First-principles data

[r²SCAN+rVV10] C28H36S2 (P-1): E_form = -0.10 eV/atom
[r2SCAN] tetragonal ZrNi2Rh (P4/mmm, #123): plasma frequency = 3.97 eV, root mean square (RMS) electron velocity on the Fermi surface = 3.59 ×10⁵ m/s, ρ_0λ product = 13.9 ×10⁻¹⁶ Ω m², minimum plasma frequency = 3.88 eV, ħω_p (max) = 4.13 eV, ρ_0λ along the best axis = 11.8 ×10⁻¹⁶ Ω m²
[r2SCAN] tetragonal PtGaAl4 (I41/amd, #141): Pt 5d PDOS at E_F (states/eV/Pt atom) = 0.058, Ga 4s PDOS at E_F (states/eV/Ga atom) = 0.022, Ga 4p PDOS at E_F (states/eV/Ga atom) = 0.26, Al 3p PDOS at E_F (states/eV/Al atom) = 0.20
[r2SCAN] tetragonal TiNbCo2 (P4/mmm, #123): bare conduction-electron plasma energy E_p = 4.25 eV, minimum unscreened ħω_p over polarizations = 4.03 eV, position of the lowest plasmon resonance = 16.25 eV, opaque-surface solar absorptance α_sol = 46 %, visible light transmission (VLT) through a 10 nm film = 21 %, spectral extent of optical hyperbolicity = 0.00 eV
[r²SCAN+rVV10] ThBiSb (P4/nmm): optical dielectric constant (real part, 633 nm) = 12, imaginary relative permittivity (2nk) at 633 nm = 14
[r2SCAN] tetragonal Mg2AgAu5 (I4/mmm, #139): Im ε_inter at ħω = 0.5 eV = 56, Im ε_inter at ħω = 0.75 eV = 19, Im ε_inter at ħω = 1 eV = 11, Im ε_inter at ħω = 1.25 eV = 7.2, Im ε_inter at ħω = 1.5 eV = 4.9, Im ε_inter at ħω = 2 eV = 6.5
[r²SCAN+U] FeBPO4(OH)2 (P3221): electron effective mass for density of states calculations = 13 m_e, N_c at 300 K = 1.1e+21 cm^-3, separation between the lowest conduction band and the next one of the same spin = 0.00 eV, energy separation to the opposite-spin conduction band minimum = 0.50 eV, m_h = 14 m_e, density-of-states mass m_d* for holes = 11 m_e
[r2SCAN] tetragonal La2Ni3AuGa4 (P-4m2, #115): nearest-neighbour Ni–Ga distance = 2.40 angstrom, nearest-neighbour Au–Ga distance = 2.54 angstrom, nearest-neighbour La–Ga distance = 3.24 angstrom
[r2SCAN] trigonal Fr3Am(PO4)2 (P-3m1, #164): abs(m_spin) on Am (SOC) = 5.27 Bohr magnetons
[r²SCAN+U] cubic Ca3Mn2V3O12 (Ia-3d, #230): electric field gradient V_zz at O = 2.76 ×10²¹ V/m², electric field gradient asymmetry η at the oxygen nucleus = 0.37, abs(C_Q) for O = 1.71 MHz, highest ν_NQR(O) = 0.499 MHz
[r2SCAN] tetragonal Nb9Pt4Ge (I4/mcm, #140): absorption cross section per particle volume (C_abs/V) for a small sphere immersed in water, 400 to 700 nm = 11 μm²/μm³, absorption cross section per particle volume (C_abs/V) for a small sphere immersed in water, 700 to 1350 nm = 3.4 μm²/μm³
[r²SCAN+U] monoclinic La3AgFe4O12 (Pm, #6): nearest-neighbour Fe–O distance = 1.92 angstrom, nearest-neighbour Ag–O distance = 2.41 angstrom, nearest-neighbour La–O distance = 2.43 angstrom
[r2SCAN] cubic MoMn2Co (Fm-3m, #225): perceptual lightness L* = 80, a* = 2, b* coordinate in CIELAB colour space = -2, chroma (C*_ab) = 3
[r2SCAN] Sc7Zr5 (Cm): Zr–Zr nearest-neighbor distance = 3.13 angstrom, nearest-neighbour Sc–Zr distance = 3.15 angstrom, Sc–Sc nearest-neighbor distance = 3.19 angstrom
[r2SCAN] monoclinic SiO2 (C2/m, #12): electron effective mass for density of states calculations = 0.61 m_e, N_c at 300 K = 1.2e+19 cm^-3, energy of the next conduction band above the lowest one = 0.44 eV, m_h = 7.3 m_e, density-of-states mass m_d* for holes = 6.9 m_e, 300 K effective density of valence-band states N_V = 4.5e+20 cm^-3
[r2SCAN] orthorhombic LaNi2Cu10 (Fmmm, #69): Cu 3d PDOS per atom integrated over occupied states = 9.8, normalized first moment of the occupied Cu 3d projected density of states about E_F = -3.05 eV